First-principles data

Task: estimate the r²SCAN result for Y3WO6(BO3) [P63, hexagonal].
Answer: specific heat at constant volume at 298 K 0.414 kJ/(kg K)

Q: What does r²SCAN give for BaPtTeO6 [P312, trigonal]?
A: The specific heat at constant volume at 298 K is 0.301 kJ/(kg K).

Q: What does r²SCAN give for CsIO3 [R3m]?
A: The specific heat at constant volume at 298 K is 0.334 kJ/(kg K).

Q: What does r2SCAN+rVV10 give for SrMo2O5(SeO3)2 [P-1, triclinic]?
A: The specific heat at constant volume at 298 K is 0.483 kJ/(kg K).

Q: What does r²SCAN give for Ca2(C2O4)Cl2·2H2O [C2/m]?
A: The specific heat at constant volume at 298 K is 0.889 kJ/(kg K).

Q: What does r²SCAN give for CsMgPO4 [P21/c]?
A: The specific heat at constant volume at 298 K is 0.482 kJ/(kg K).

Q: What does r2SCAN+rVV10 give for YPSe2S2 [P-1]?
A: The specific heat at constant volume at 298 K is 0.388 kJ/(kg K).

Task: estimate the r2SCAN+U result for Ba2CoSi2O7 [C2/c].
Answer: specific heat at constant volume at 298 K 0.430 kJ/(kg K)

Q: What does r2SCAN+rVV10 give for Ga2Te2S [Cc, monoclinic]?
A: The specific heat at constant volume at 298 K is 0.275 kJ/(kg K).

Task: estimate the r2SCAN+rVV10 result for Sc2TeSe2 [Immm, orthorhombic].
Answer: specific heat at constant volume at 298 K 0.315 kJ/(kg K)

Task: estimate the r2SCAN+rVV10 result for CrAsSe3 [Pnma, orthorhombic].
Answer: specific heat at constant volume at 298 K 0.323 kJ/(kg K)

Task: estimate the r2SCAN+rVV10 result for Rb3Au3Sb2 [R-3m, rhombohedral].
Answer: specific heat at constant volume at 298 K 0.180 kJ/(kg K)